Relaxed structures from a DFT study of the reaction BH3* → BH2* + H* on Mo(321) precovered with 7.2 Cl per nm²

They can include metastable forms and reference structures, such as a clean host or a free molecule. Learned potentials proposed many of the starting structures, and made any amorphous part.

A slab (Cl8Mo66), relaxed in rev-vdW-DF2 with the first 30 atoms held:
74
Lattice="9.9571 0 0 -1.9914 11.1768 0 0 0 22.5" pbc="T T F"
Mo 0 0 6
Mo 7.966 1.863 6
Mo 5.974 3.726 6
Mo 3.983 5.588 6
Mo 1.991 7.451 6
Mo 0 9.314 6
Mo 2.987 0.532 6.841
Mo 0.996 2.395 6.841
Mo 8.961 4.258 6.841
Mo 6.97 6.121 6.841
Mo 4.978 7.983 6.841
Mo 2.987 9.846 6.841
Mo 5.974 1.065 7.683
Mo 3.983 2.927 7.683
Mo 1.991 4.79 7.683
Mo 0 6.653 7.683
Mo 7.966 8.516 7.683
Mo 5.974 10.379 7.683
Mo 8.961 1.597 8.525
Mo 6.97 3.46 8.525
Mo 4.978 5.322 8.525
Mo 2.987 7.185 8.525
Mo 0.996 9.048 8.525
Mo -0.996 10.911 8.525
Mo 3.983 0.266 9.366
Mo 1.991 2.129 9.366
Mo 0 3.992 9.366
Mo 7.966 5.854 9.366
Mo 5.974 7.717 9.366
Mo 3.983 9.58 9.366
Mo 6.988 0.803 10.204
Mo 5.002 2.667 10.231
Mo 3.007 4.519 10.202
Mo 1.016 6.38 10.22
Mo -0.975 8.256 10.198
Mo 6.984 10.119 10.225
Mo 6.008 5.048 11.05
Mo 2.022 8.768 11.03
Mo 0.022 1.331 11.086
Mo 8.014 3.171 11.1
Mo 4.028 6.897 11.057
Mo 0.029 10.632 11.065
Mo 3.004 1.861 11.846
Mo -0.964 5.586 11.845
Mo 4.981 9.33 11.845
Mo 1.022 3.703 11.943
Mo 7.006 7.425 11.909
Mo 3.002 11.166 11.909
Mo 5.983 2.345 12.722
Mo 2.032 6.137 12.712
Mo 7.991 9.76 12.704
Mo 7.96 0.454 12.801
Mo 4.001 4.194 12.784
Mo 0.023 7.942 12.763
Mo 6.946 4.766 13.53
Mo 5.014 6.792 13.476
Mo 3.007 8.53 13.511
Mo 1.005 10.361 13.457
Mo 1.01 1.047 13.591
Mo 8.967 3.028 13.582
Mo 3.857 1.586 14.302
Mo 2.065 3.414 14.297
Mo 0.034 5.404 14.277
Mo 8.055 7.172 14.281
Mo 5.909 8.987 14.35
Mo 3.977 10.879 14.289
Cl 8.964 1.08 15.109
Cl 4.947 4.991 15.112
Cl 2.226 0.034 15.671
Cl 8.166 4.23 15.721
Cl 3.848 8.984 15.952
Cl 5.51 1.304 16.126
Cl 1.537 4.777 16.223
Cl 7.39 8.399 16.264
